clean Ge-terminated Si(001)-(2×1), reaction Si2H6(g) → Si2H5* + H* (dissociative adsorption) at the two atoms of one dimer (bare Ge and bare Ge), surface cell area 2.36 nm²
functional: RPBE//r2SCAN+rVV10
remark: not checked against measurements
reactant adsorption energy (negative if bound): 0.20 eV
energy of reaction, from isolated reactants to product: -0.78 eV

otherwise H-terminated Si(110), reaction Ga(CH3)3(g) → Ga(CH3)2* + CH3* (dissociative adsorption) at two bonded surface atoms (bare Si and bare Si), surface cell area 1.25 nm²
functional: HSE06-D3(BJ)//r2SCAN+rVV10
remark: not checked against measurements
reactant adsorption energy (negative if bound): -0.78 eV
energy of reaction, from isolated reactants to product: -3.00 eV

hydroxylated monoclinic HfO₂(1̄11) with 2.3 terminal and 2.3 bridging OH/nm², reaction O-H* + HfBr4 → O-HfBr3* + HBr (first ligand exchange), surface cell area 1.31 nm²
functional: r2SCAN+rVV10
remark: not checked against measurements
reactant adsorption energy (negative if bound): -2.83 eV

hydroxylated (101) surface of α-cristobalite SiO₂ with 4.9 single silanol groups nm⁻², etch step (*NH)2(*O)SiF + H2O(g) → (*NH)(*O)SiF(OH) + *NH2 (H2O breaking the Si-N back bond; NH in place of two of the site's O neighbours), surface unit cell of 1.63 nm²
functional: HSE06-D3(BJ)//r2SCAN+rVV10
remark: not checked against measurements
reactant adsorption energy before reaction (negative means binding): -0.64 eV
reaction energy referenced to the separated reactants: -0.01 eV

Ge(100)-(2×1), OH + H on every dimer, non-alternating (all OH on the same side of the dimer row), reaction O-H* + GaMe3 → O-GaMe2* + CH4 (first ligand exchange), surface cell area 1.28 nm²
functional: rev-vdW-DF2//r2SCAN+rVV10
remark: not checked against measurements
reactant adsorption energy (negative if bound): -0.89 eV
reaction energy from separated reactants to separated products: -1.29 eV
reaction energy from separated reactants to separated products, best site found: -1.51 eV
reaction energy from separated reactants to adsorbed products, before desorption: -1.45 eV
E_des (product): 0.16 eV

β-Si3N4(0001) with 6.0 NH2 and 6.0 NH per nm², reaction N-ZrCl3* + NH3 → N-ZrCl2(NH2)* + HCl (co-reactant's ligand exchange; following N-H* + ZrCl4 → N-ZrCl3* + HCl; the grafted Zr is bonded to one N and three NH2 of the surface), 1.50 nm² cell
functional: ωB97M-V//r2SCAN+rVV10
remark: not checked against measurements
reactant adsorption energy (negative if bound): -0.49 eV
reaction energy from separated reactants to separated products: 1.30 eV
reaction energy from separated reactants to separated products, best site found: 1.27 eV
reaction energy from separated reactants to adsorbed products, before desorption: 0.87 eV
E_des (product): 0.43 eV

H:GaP(001)-2×2, reaction Zn(CH3)2(g) + H* → ZnCH3* + CH4(g) (exchange with a surface group; the molecule's C atom bonds to the surface group's H atom, and the rest of the molecule stays on the surface) at a surface P atom, 1.18 nm² periodic cell with one H atom on every dimer
functional: rev-vdW-DF2//r2SCAN+rVV10
remark: not checked against measurements
reactant adsorption energy (negative if bound): -0.38 eV
reaction energy from separated reactants to separated products: -1.09 eV
reaction energy from separated reactants to adsorbed products, before desorption: -1.22 eV
E_des (product): 0.13 eV

GaN(10-10), with one NH2 on each top Ga and one H on each top N, reaction N-GaMe2* + NH2 → N-GaMe(CH2)* + NH3 (hydrogen abstraction by a radical; following N-H* + GaMe3 → N-GaMe2* + CH4; the grafted Ga is bonded to one N and one NH2 of the surface), 0.99 nm² cell
functional: HSE06-D3(BJ)//r2SCAN+rVV10
remark: not checked against measurements; no other adsorption site was searched
E_ads before reaction (negative = bound): -0.22 eV

clean β2(2×4)-reconstructed GaAs(001), reaction Zn(CH3)2(g) → ZnCH3* + CH3* (dissociative adsorption; ZnCH3 goes to the As atom and CH3 to the Ga atom) at a threefold atom at the trench's edge and the dimer atom that it bears (bare Ga and bare As), surface cell area 2.55 nm²
functional: RPBE//r2SCAN+rVV10
remark: not checked against measurements
reactant adsorption energy (negative if bound): 0.31 eV
energy of reaction, from isolated reactants to product: -0.60 eV

hydroxylated bixbyite Y2O3(111), with 3.1 bridging OH per nm², reaction OH* + aniline → NHPh* + H2O (surface group's replacement), 1.94 nm² cell
functional: HSE06-D3(BJ)//r2SCAN+rVV10
remark: not checked against measurements
reactant adsorption energy (negative if bound): -1.68 eV
reaction energy from separated reactants to separated products, best site found: -0.01 eV

α-Al₂O₃(0001), hydroxylated, 15.3 bridging OH groups/nm², reaction O-H* + SiH2(NEt2)2 → O-SiH2(NEt2)* + HNEt2 (first ligand exchange), surface cell area 1.37 nm²
functional: r2SCAN+rVV10
remark: not checked against measurements
reactant adsorption energy (negative if bound): -0.80 eV
reaction energy from separated reactants to separated products: -0.79 eV
reaction energy from separated reactants to separated products, best site found: -1.12 eV
reaction energy from separated reactants to adsorbed products, before desorption: -1.37 eV
E_des (product): 0.58 eV

4H-SiC(112̄0) with all other sites capped by H, reaction SiHCl3(g) → SiHCl2* + Cl* (dissociative adsorption; SiHCl2 goes to the C atom and Cl to the Si atom) at two bonded surface atoms (bare Si and bare C), surface cell area 1.07 nm²
functional: r2SCAN+rVV10
remark: not checked against measurements
reactant adsorption energy (negative if bound): -0.50 eV
energy of reaction, from isolated reactants to product: -2.41 eV